DFT results

In3AlSb4 [I-42m], (110) surface, ending in InAlSb2 over Sb, from the bulk band edges
functional: HSE06
ionisation energy: 4.96 eV

In₂HfF₆(0001) surface [P-3m1], top layer In, then 3 F, from the bulk band edges
functional: r2SCAN+rVV10
ionisation energy: 4.23 eV

SrLa2Ta2N6 [I4/mmm], (001) surface, ending in N over La, from the bulk band edges
functional: r2SCAN
ionisation energy: 3.05 eV

Zn₂HfO₄(2 0 -1) surface [C2/m], top layer O, then Zn, from the bulk band edges
functional: HSE06
ionisation energy: 8.20 eV